Calculated properties

According to DFT-r2SCAN, Ru3Co2Rh3 (space group Pmm2) (+4.5% shear strain between [010] and [001]) has a mean density of states in a window of roughly ±0.2 eV centred on E_F of 1.071 states/eV per atom, a spin polarization P close to the Fermi level of 1.97 %, a maximum local spin moment of 1.931 μ_B, an E_strain of 8.805 meV/atom and a shear stress of 4.699 GPa. At the DFT-PBEsol level, strontium mononitride (space group #12) shows a mean density of states in a window of roughly ±0.2 eV centred on E_F of 0.523 states/eV per atom. According to DFT-PBEsol, LaIrSiP (space group #129) has a mean density of states in a window of roughly ±0.2 eV centred on E_F of 0.363 states/eV per atom, a Hill shear modulus of 66.52 GPa, an E_Hill of 168.2 GPa, a C11 of 234.5 GPa, a C12 of 110.6 GPa and a C13 of 49.55 GPa. At the MS1 level, Nb2MnFeIr2Al2 (space group #115) shows a mean density of states in a window of roughly ±0.2 eV centred on E_F of 0.190 states/eV per atom, a spin polarization P close to the Fermi level of 84.59 % and a maximum local spin moment of 1.360 μ_B.